Simulation summary

Crystal; Symmetry; Case; Theory; Remark; Energy of formation [eV]
Ca2GaAl; Cmcm; neutral Al vacancy, 32-atom cell, from the pure elements; r²SCAN; -; 1.31
ZrMnCu2S4; Fmm2, no. 42; neutral Cu_Zr center, relative to the pure elements, supercell of 32 atoms; MACE-MPA-0 (machine-learned potential); -; 3.53
NaBa3Nb2O9; P-3m1; neutral O vacancy (next to 2 Nb), 30-atom cell, from the pure elements; HSE06; doubtful: it includes the strain energy of another functional's geometry; -1.99
ordered Sn0.2Ge0.4Si0.4; Imm2, no. 44; neutral Ge_Sn center (site 2 of 2), relative to the pure elements, supercell of 30 atoms; HSE06; doubtful: it includes the strain energy of another functional's geometry; -0.26
ZnCu3Ca2Ge4; P-4m2, no. 115; neutral Vac_Cu center (4-fold site), relative to the pure elements, supercell of 30 atoms; r²SCAN; -; 1.12
W2TiVO8; Imm2; neutral O vacancy (site 2 of 4), 36-atom cell, from the pure elements; r²SCAN; doubtful: the cells may be in different spin or electronic states, so their differences needn't come from the stated change; 4.31
Zn4AgLa2Ge3; P-4m2, no. 115; neutral Vac_Zn center (site 3 of 3), relative to the pure elements, supercell of 30 atoms; HSE06; doubtful: it includes the strain energy of another functional's geometry; 0.62
RhBaO6I; P312, no. 149; neutral H_i center, relative to the pure elements, supercell of 27 atoms; PBEsol; -; -0.12